Computed values

compound, theory, remark, result
NbN(100) [Fm-3m] on YF3(010) [Pnma], r2SCAN+rVV10, -, minimum interfacial distance 2.32 Å; interfacial dipole 0.09 eV
HfO2(001) [P42/nmc] grown on Sr3GeO(010) [Pnma], r2SCAN+rVV10 with HSE06 band edges, -, valence band discontinuity ΔE_v (positive if higher in HfO2) -5.63 eV; conduction band discontinuity ΔE_c (positive if higher in HfO2) 0.02 eV
Cu3Al(001) [Pmmn]/Ga2AsP(100) [P-4m2] [zincblende (110)], r2SCAN+rVV10 with HSE06 band edges, this method failed a lab check: a barrier's change between two metals on one substrate, Schottky barrier to the conduction band 1.01 eV; Schottky barrier to the valence band 0.75 eV
AlxGa1−xSb (x = 0.1875)/InAs1−xSbx (x = 0.1875) interface grown on GaSb(001), HSE06 + SOC, -, conduction band discontinuity ΔE_c (positive if higher in InAs0.8125Sb0.1875) -0.977 eV; valence band discontinuity ΔE_v (positive if higher in Al0.1875Ga0.8125Sb) 0.288 eV; calculated band gap E_g of Al0.1875Ga0.8125Sb 0.800 eV; calculated band gap E_g of InAs0.8125Sb0.1875 0.111 eV
GaP0.4375Sb0.5625/InP on InP(001), HSE06 + SOC, -, conduction band discontinuity ΔE_c (positive if higher in InP) -0.390 eV; valence band discontinuity ΔE_v (positive if higher in GaP0.4375Sb0.5625) 0.773 eV; calculated band gap E_g of GaP0.4375Sb0.5625 1.002 eV; calculated band gap E_g of InP 1.384 eV
P4/nmm SnO(001) on C2/c CaAl4O7(110), r2SCAN+rVV10 with HSE06 band edges, -, valence band discontinuity ΔE_v (positive if higher in SnO) 2.65 eV; conduction band discontinuity ΔE_c (positive if higher in SnO) -2.98 eV
Cu(001)/PbWO4(001) (scheelite structure) stack, r2SCAN+rVV10, -, interface distance d_int 1.65 Å
Pd3Zr/ZrO2, r²SCAN, a learned potential made the glass; this method failed a lab check: effective work function on HfO₂, effective metal work function 4.194 eV
Si0.0625Ge0.875Sn0.0625/Ge interface grown on Ge(001), HSE06 + SOC, -, conduction band discontinuity ΔE_c (positive if higher in Ge) 0.008 eV; valence band discontinuity ΔE_v (positive if higher in Si0.0625Ge0.875Sn0.0625) 0.063 eV; calculated band gap E_g of Si0.0625Ge0.875Sn0.0625 0.645 eV; calculated band gap E_g of Ge 0.716 eV
PtCoO2(0001) [R-3m]/CuAlO2(11-20) [P63/mmc], r2SCAN+rVV10 with HSE06 band edges, this method failed a lab check: a barrier's change between two metals on one substrate, Schottky barrier to the conduction band 1.81 eV; Schottky barrier to the valence band 1.69 eV
monolayer PtS2 supported on TiN(100), r2SCAN+rVV10 with HSE06 band edges, "this method failed a lab check: a barrier's change between two contacts, against spectra", Schottky barrier to the conduction band 0.649 eV; Schottky barrier to the valence band 2.002 eV
YPd3(110) [Pm-3m] on InGaP2(100) [P-4m2] [zincblende (110)], r2SCAN+rVV10, -, minimum interfacial distance 2.27 Å; interfacial dipole -0.33 eV
ZrC on top of BeTe(001), r²SCAN, -, energy per unit interface area 0.30 J/m2
β-(AlxGa1−x)2O3 (x = 0.625)/β-(AlxGa1−x)2O3 (x = 0.375) interface grown on β-Al0.75Ga1.25O3(001), a dielectric-dependent hybrid + SOC, -, conduction band discontinuity ΔE_c (positive if higher in β-Al0.75Ga1.25O3) -0.481 eV; calculated band gap E_g of β-Al1.25Ga0.75O3 6.570 eV; calculated band gap E_g of β-Al0.75Ga1.25O3 5.937 eV
I-42d CdSnP2(100) on C2/c Ba2ZnO3(001), r2SCAN+rVV10, -, ideal work of separation (W_sep) 0.82 J/m2; minimum interfacial distance 1.68 Å; interfacial dipole 2.89 eV
AuIn2 on top of Ge(111), r2SCAN with HSE06 band edges, this method failed its lab check, Schottky barrier to the conduction band 0.71 eV; Schottky barrier to the valence band -0.06 eV